DFT (PBEsol) gives Mg5CdO6 (Amm2) (remark: without LO-TO splitting) a highest zone-center phonon of 630 cm-1.
DFT (PBEsol) predicts that AlB2P2As (Imm2) (+0.5% isotropic strain within the (100) plane) (remark: without LO-TO splitting) has a highest zone-center phonon of 686 cm-1.
DFT (PBEsol) gives SrAlF6 (Fm-3m) (+1.2% isotropic strain within the (001) plane) (remark: without LO-TO splitting) a highest zone-center phonon of 583 cm-1.
DFT (PBEsol) predicts that RbK2TlBr4 (P2/m) (remark: without LO-TO splitting) has a highest zone-center phonon of 128 cm-1.